DFT results

The (111) surface of Co (space group Fm-3m) (4.0 Å film) was studied in LDA, where its average DOS within approximately ±0.2 eV of the Fermi level equals 0.817 states/eV per atom, its spin polarization near E$_{F}$ equals -52.81 % and its largest atomic spin magnetic moment equals 1.625 μ_B.